Computed values

With rev-vdW-DF2, we obtain for the reaction MoOCl3* + Zn* → MoOCl2* + ZnCl* on Mo(110) precovered with 14.3 Zn per nm² (1.12 nm² cell) a Mo-Cl bond length in the transition state (breaking bond) of 3.24 angstrom, a chlorine-zinc distance in the activated complex (bond being formed) of 2.68 angstrom, a ν_imag of the transition state (magnitude, slab frozen) of 91 cm^-1, a net Bader charge of the adsorbate at the transition state of -0.88 e and a zero-point energy correction to the forward activation energy of -0.01 eV.
With rev-vdW-DF2, we obtain for the MoCl5* + Si* → MoCl4* + SiCl* step on Mo/Si-terminated MoSi2(110) (tetragonal phase) a Mo-Cl bond length in the transition state (breaking bond) of 3.80 angstrom, a chlorine-silicon distance in the activated complex (bond being formed) of 2.39 angstrom, a ν_imag of the transition state (magnitude, slab frozen) of 36 cm^-1, a net Bader charge of the adsorbate at the transition state of -1.07 e and a zero-point energy correction to the forward activation energy of -0.01 eV.
With rev-vdW-DF2, we obtain for the MoCl4 + SiH3 → MoCl3 + SiH3Cl reaction with all species adsorbed on Si-terminated Mo5Si3(110) (remark: the barrier may be far too high, as the path may not begin at the reactant's lowest pose; the path may not begin at the reactant's pose) a Mo-Cl bond length in the transition state (breaking bond) of 2.53 angstrom, a chlorine-silicon distance in the activated complex (bond being formed) of 2.51 angstrom, a ν_imag of the transition state (magnitude, slab frozen) of 37 cm^-1, a net Bader charge of the adsorbate at the transition state of -1.13 e and a zero-point energy correction to the forward activation energy of -0.06 eV.